First-principles data

compound; symmetry; theory; volume [A^3/atom]
BaGaN; P4/nmm, No. 129; r2SCAN meta-GGA; 22